When Sn5S7 (#12) is calculated with r²SCAN+rVV10, the theoretical density is 4.81 g/cm^3, the E_hull (compound itself excluded from the hull) is 38 meV atom⁻¹, the E_coh is 3.72 eV/atom and the electronic density of states at the Fermi level N(EF) is 0.14 per eV per atom. We ran PBEsol on HfCuGa (#194) and found that its theoretical density is 11.00 g/cm^3, its E_hull (compound itself excluded from the hull) is 35 meV atom⁻¹ and its electronic density of states at the Fermi level N(EF) is 0.73 per eV per atom. When Ba2Pt4As2P (I-4m2) is calculated with r2SCAN, the theoretical density is 10.72 g/cm^3, the E_hull (compound itself excluded from the hull) is 67 meV atom⁻¹, the E_coh is 4.90 eV/atom and the electronic density of states at the Fermi level N(EF) is 0.61 per eV per atom. When Mg3Au4Zn (#229) is calculated with r2SCAN, the theoretical density is 11.34 g/cm^3, the E_hull (compound itself excluded from the hull) is 9 meV atom⁻¹, the E_coh is 3.05 eV/atom and the electronic density of states at the Fermi level N(EF) is 0.26 per eV per atom. We ran r2SCAN on MgCr2Se4 (Fd-3m) and found that its theoretical density is 4.79 g/cm^3, its E_hull (compound itself excluded from the hull) is -16 meV atom⁻¹ and its E_coh is 3.72 eV/atom. We ran r2SCAN on Mg4Rh5In (P4/mmm) and found that its theoretical density is 7.99 g/cm^3, its E_hull (compound itself excluded from the hull) is 20 meV atom⁻¹, its E_coh is 4.14 eV/atom and its electronic density of states at the Fermi level N(EF) is 0.41 per eV per atom. When RbC4O3N2H4Cl (#14) is calculated with r2SCAN, the theoretical density is 2.13 g/cm^3, the E_hull (compound itself excluded from the hull) is 83 meV atom⁻¹ and the E_coh is 4.80 eV/atom. When Mg2IrAg (#123) is calculated with r²SCAN+rVV10, the theoretical density is 9.01 g/cm^3, the E_hull (compound itself excluded from the hull) is -5 meV atom⁻¹, the E_coh is 3.88 eV/atom and the electronic density of states at the Fermi level N(EF) is 0.28 per eV per atom. We ran r2SCAN on FeB4 (#58) and found that its theoretical density is 4.63 g/cm^3, its E_hull (compound itself excluded from the hull) is 14 meV atom⁻¹, its E_coh is 5.98 eV/atom and its electronic density of states at the Fermi level N(EF) is 0.29 per eV per atom. We ran r2SCAN on Ru4AlGe3 (#146) and found that its theoretical density is 9.58 g/cm^3, its E_hull (compound itself excluded from the hull) is 36 meV atom⁻¹, its E_coh is 5.41 eV/atom and its electronic density of states at the Fermi level N(EF) is 0.35 per eV per atom. We ran r²SCANh on In31AlN32 (#221) and found that its theoretical density is 8.48 g/cm^3 and its E_hull (compound itself excluded from the hull) is 192 meV atom⁻¹. We ran r2SCAN on Ti63Al (#42) and found that its theoretical density is 4.57 g/cm^3, its E_hull (compound itself excluded from the hull) is 25 meV atom⁻¹, its E_coh is 4.67 eV/atom and its electronic density of states at the Fermi level N(EF) is 0.83 per eV per atom. When Sr4UN4 (#12) is calculated with r²SCAN+rVV10, the theoretical density is 5.27 g/cm^3, the E_hull (compound itself excluded from the hull) is 30 meV atom⁻¹, the E_coh is 4.83 eV/atom and the electronic density of states at the Fermi level N(EF) is 0.19 per eV per atom. Experiment gives W (Im-3m) a density of 19.3 g/cm³ (cubic) and a cohesive energy of 8.9 eV per atom (0 K). We ran r²SCAN+rVV10 on W (Im-3m) and found that its theoretical density is 19.33 g/cm^3, its E_coh is 8.40 eV/atom and its electronic density of states at the Fermi level N(EF) is 0.375 per eV per atom. We ran r2SCAN on Mn4FeGa (#65) and found that its theoretical density is 7.00 g/cm^3, its E_hull (compound itself excluded from the hull) is 36 meV atom⁻¹, its E_coh is 3.48 eV/atom and its electronic density of states at the Fermi level N(EF) is 0.73 per eV per atom. When Pd5SnSi (#123) is calculated with r2SCAN, the theoretical density is 10.29 g/cm^3, the E_hull (compound itself excluded from the hull) is -21 meV atom⁻¹, the E_coh is 4.67 eV/atom and the electronic density of states at the Fermi level N(EF) is 0.15 per eV per atom.